Calculated properties

Fe2Co2Al3Si in No. 123 (P4/mmm atomic arrangement with 17% mixed pairs) was studied in PET-OMat-S (machine-learned potential), where its relative energy taking the P4/mmm atomic ordering with 8% unlike-species pairs as zero equals 31.03 meV atom⁻¹.